{"compound": "delta′-Ti₂N", "system": "substitutional silicon impurity at the titanium site (SiTi), 1/20 substitution", "method": "SCAN+rVV10", "remark": "doubtful: it includes the strain energy of another functional's geometry", "substitution energy [eV]": 3.13}
{"compound": "cubic MoBaO₃", "system": "substitutional cesium impurity at the barium site (CsBa), 1/8 substitution", "method": "r2SCAN-L", "remark": "doubtful: it includes the strain energy of another functional's geometry", "substitution energy [eV]": 2.81}
{"compound": "Y3RuO7", "space_group": "C2221", "system": "Ir substituting for Ru, 1 in 4", "method": "vdW-DF", "remark": "not the ground state; doubtful: it includes the strain energy of another functional's geometry", "substitution energy [eV]": 1.01}
{"compound": "Ga3Al2B3P8", "space_group": "P222", "system": "Sn substituting for Ga (site 2 of 2), 1 in 6", "method": "r²SCAN", "substitution energy [eV]": 2.09}
{"compound": "zinc-blende InP", "system": "substitutional antimony impurity at the indium site (SbIn), 1/16 substitution", "method": "GGA-PBEsol", "substitution energy [eV]": 1.99}
{"compound": "GaIn₂P₃", "space_group": "#25", "system": "substitutional antimony impurity at the phosphorus site (SbP) (site 4 of 4), 1/12 substitution", "method": "DFT-LDA", "remark": "doubtful: it includes the strain energy of another functional's geometry", "substitution energy [eV]": 0.79}
{"compound": "WZrC₂", "space_group": "#143", "system": "substitutional hafnium impurity at the zirconium site (HfZr) (6-fold site), 1/9 substitution", "method": "r²SCAN", "substitution energy [eV]": -0.14}
{"compound": "ZrTi2Sn2S10", "space_group": "P3m1", "system": "N substituting for S (site 6 of 10), 1 in 30", "method": "DFT-LDA", "remark": "doubtful: it includes the strain energy of another functional's geometry", "substitution energy [eV]": 2.47}
{"compound": "ordered Cd₀.₅Zn₀.₅Te", "space_group": "#156", "system": "substitutional vanadium impurity at the zinc site, 1/9 substitution", "method": "r2SCAN+rVV10", "remark": "doubtful: the run may have ended in a false, metastable or unconverged electronic or spin state", "substitution energy [eV]": 0.99}
{"compound": "C54 TiSi2", "space_group": "Fddd", "system": "Sn substituting for Ti, 1 in 12", "method": "r2SCAN+SOC", "substitution energy [eV]": 5.13}
{"compound": "zinc-blende InSb", "system": "substitutional molybdenum impurity at the indium site (MoIn), 1/16 substitution", "method": "r²SCAN", "substitution energy [eV]": 3.05}
{"compound": "GaV₂C MAX phase", "system": "substitutional germanium impurity at the gallium site (Ge_Ga), 1/8 substitution", "method": "GAM", "substitution energy [eV]": 0.23}
{"compound": "C15 NbCo2", "space_group": "Fd-3m", "system": "Cr substituting for Co, 1 in 16", "method": "r²SCAN", "substitution energy [eV]": 0.07}
{"compound": "PtCuCaGe₂", "space_group": "#119", "system": "substitutional hafnium impurity at the calcium site (HfCa), 1/5 substitution", "method": "r²SCAN", "substitution energy [eV]": 1.33}
{"compound": "InCaSr₂N", "space_group": "#123", "system": "substitutional lead impurity at the strontium site (PbSr), 1/16 substitution", "method": "r2SCAN+SOC", "remark": "doubtful: it includes the strain energy of another functional's geometry", "substitution energy [eV]": 1.09}
{"compound": "Pt₅Fe", "space_group": "#12", "system": "substitutional cobalt impurity at the platinum site (CoPt) (site 2 of 3), 1/40 substitution", "method": "r²SCAN", "remark": "doubtful: the cells may be in different spin or electronic states, so their differences needn't come from the stated change", "substitution energy [eV]": 0.20}
{"compound": "Zr₃Se₂Te₄", "space_group": "#164", "system": "substitutional bismuth impurity at the zirconium site (BiZr) (next to 6 Te), 1/12 substitution", "method": "rVV10", "substitution energy [eV]": 3.06}
{"compound": "SnS₂", "space_group": "#166", "system": "substitutional chromium impurity at the tin site (CrSn) (site 1 of 2), 1/12 substitution", "method": "r2SCAN+rVV10", "substitution energy [eV]": -0.07}
{"compound": "Ba2RuN2", "space_group": "I4/mmm", "system": "La substituting for Ba, 1 in 10", "method": "r2SCAN+D3(BJ)-ATM", "substitution energy [eV]": -0.75}
{"compound": "gamma-MoC", "space_group": "P-6m2", "system": "Cr substituting for Mo, 1 in 18", "method": "r²SCAN", "substitution energy [eV]": 0.97}
{"compound": "Sc₄YMg", "space_group": "#123", "system": "substitutional hafnium impurity at the yttrium site (HfY), 1/4 substitution", "method": "HSE", "remark": "doubtful: it includes the strain energy of another functional's geometry", "substitution energy [eV]": 0.31}
{"compound": "Cu₅Ni₂Pt", "space_group": "#55", "system": "substitutional cobalt impurity at the nickel site (CoNi), 1/8 substitution", "method": "GGA-PBEsol", "substitution energy [eV]": 0.60}
{"compound": "gray tin (Sn)", "system": "substitutional carbon (CSn), 1/32 substitution", "method": "GGA-PBEsol", "substitution energy [eV]": 2.95}
{"compound": "Mg4Pd3", "space_group": "R-3", "system": "Li substituting for Pd, 1 in 12", "method": "r²SCAN", "substitution energy [eV]": 1.13}